DFT results

- (0 0 1)-oriented TiPdSi surface (space group Pnma, #62): DFT-r2SCAN work function 4.2 eV
- Ga2SiTe (space group I-42d, #122): DFT-r2SCAN density 4.75 g/cm³, energy above competing phases 25 meV/atom, cohesive energy 3.35 eV/atom
- NiTiTeO6 (space group P-31c): r²SCAN+U shear modulus 72 GPa, Young's modulus 185 GPa
- CaIn2SnN4 (space group I-42m, #121): DFT-r2SCAN volume 16 Å³/atom
- Fe14GaSi (space group P4/mmm): PBEsol+DMFT at 600 K with a fixed double counting, paramagnetic paramagnet's gap by DMFT 0.0 eV, mass enhancement by DMFT 3.88, electronic heat capacity coefficient γ by DMFT, per formula unit 353.6 mJ/(mol K²), largest instantaneous local moment along one axis by DMFT 2.39 μB, paramagnet's largest lasting local moment along one axis by DMFT 1.80 μB
- CrB-type YSi (space group Cmcm): DFT-r2SCAN shear modulus 70 GPa, Young's modulus 168 GPa
- SbO2(OH) (space group Fdd2, #43): DFT-r2SCAN shear modulus 64 GPa, Young's modulus 158 GPa
- Ag3FeV2O8 (space group C2/c, #15): r²SCAN+U bulk modulus 94 GPa
- BaTi(PO4)2 (space group P-3m1, #164): DFT-r2SCAN calculated least direct gap 2.83 eV
- (10-10)-oriented FeCo4Al surface (space group P3m1, #156): DFT-r2SCAN surface energy 2.5 J/m2
- (1 3 0)-oriented Ti2Ge3 surface (space group Cmce, #64): DFT-r2SCAN surface energy 1.3 J/m2
- Ti4GeC2 (space group Cmcm, #63): DFT-r2SCAN net moment 0.0 μB/atom
- Bi4O7 (space group P-1, #2): r²SCAN+rVV10 density 9.32 g/cm³, energy above competing phases -9 meV/atom, cohesive energy 4.00 eV/atom
- BaSr7MnTi7O24 (space group R3m, #160): DFT-r2SCAN volume 12 Å³/atom
- NiSi2 (space group Fm-3m): DFT-r2SCAN bulk modulus 163 GPa
- Ti4NbIn3 (space group I4/mmm, #139): DFT-r2SCAN density 7.08 g/cm³, energy above competing phases 6 meV/atom, cohesive energy 4.28 eV/atom, states at Fermi level 0.48 per eV per atom
- (1 0 0)-oriented LaBi2O4Br surface (space group P2_1/c, #14): DFT-r2SCAN ionization energy 6.6 eV
- Pd7Se4 (space group P2_12_12, #18): DFT-r2SCAN bulk modulus 120 GPa
- HfVW (space group Imma), (031) surface: DFT-r2SCAN surface energy 2.9 J/m2
- CH4 (space group I-43m, #217): r²SCAN+D4 density 0.57 g/cm³, energy above competing phases -148 meV/atom
- (21-31)-oriented Zr2FeCo3 surface (space group R-3m, #166): DFT-r2SCAN work function 3.8 eV
- InSe3 (space group P1, #1): DFT-HSE06 calculated band gap 1.4 eV
- ordered AgI1.5Br0.5 (space group P2_1/m, #11): rev-vdW-DF2 net moment 0.0 μB/atom
- Ni3P (space group I-4), (130) surface, no spin: DFT-r2SCAN surface energy 1.9 J/m2
- ZrMoO4 (space group I41/amd): G0W0@HSE06 least direct gap within one spin by G0W0 from HSE06 3.80 eV, splitting of the conduction edge between the spins by G0W0 from HSE06 0.28 eV, band gap by G0W0 from HSE06 3.20 eV, splitting of the valence edge between the spins by G0W0 from HSE06 1.38 eV
- YMn8Ga4 (space group I-4m2, #119): DFT-r2SCAN density 6.46 g/cm³, energy above competing phases 106 meV/atom, cohesive energy 3.36 eV/atom, states at Fermi level 1.01 per eV per atom
- NbGe2 (space group P6222), (0001) surface: DFT-r2SCAN surface energy 1.9 J/m2
- Ti4Ta2C5 (space group C2/m, #12): DFT-r2SCAN calculated band gap 0.0 eV
- Co21Sn2B6 (space group Fm-3m, #225): DFT-r2SCAN net moment 0.9 μB/atom; vs observed: saturation moment per atom 0.514 μB (tau (Cr23C6 type), per Co atom, extrapolated to 0 K and infinite field)
- β-AgVO3 (space group Cm, #8): DFT-r2SCAN energy of formation -1.9 eV/atom
- HgCrO(PO4) (space group C2/c, #15): r²SCAN+U energy of formation -2.0 eV/atom
- RbAsO2 (space group Pbcm, #57): DFT-HSE06 (remark: relaxed again to a volume 9% larger than its try's) bulk modulus in HSE06 17 GPa, shear modulus in HSE06 10 GPa, Young's modulus in HSE06 25 GPa